First-principles data

formula, symmetry, case, method, remark, result
K2ReF4Cl2, P4/mmm, at 3 GPa, PBE, -, a 4.201 Å; length of lattice vector c 9.743 Å; volumetric mass density 3.972 g/cm3; average nearest-neighbour interatomic distance 2.440 Å; smallest first-neighbour distance of chlorine 2.971 Å; maximum first-shell bond length around chlorine 2.982 Å
InGa2Al3N6, "P3m1, #156", -1% uniaxial strain along [0001], PBEsol, -, volume per atom 11 Å3/atom
Cu2CdHfO4, "C2/m, #12", -, MACE-MPA-0 (machine-learned potential), -, bulk modulus B0 101 GPa
GaScAl2O6, "R3, #146", -1.5% biaxial strain in the (0001) plane, PBEsol, -, calculated min. direct gap 5.005 eV
ZnSc2SiO6, "I4/m, #87", at 2 GPa, LDA, doubtful, hole effective mass mh* harmonically averaged over directions 1.210 m₀
NiCo2SiGe, "P3m1, #156", +6.75% shear strain between [11-20] and [0001], PET-MAD-S 1.6 (machine-learned potential), -, strain energy 11.04 meV atom⁻¹; τ_shear 4.323 GPa
Ga3AlAs4, I-42m, +0.5% biaxial strain in the (100) plane, r²SCAN, -, strain energy 0.384 meV atom⁻¹; avg. in-plane stress (+ = tension) 0.598 GPa
CsBaVO3, "Cmce, #64", -, r²SCAN, -, maximum spin magnetic moment on a single atom 1.700 μ_B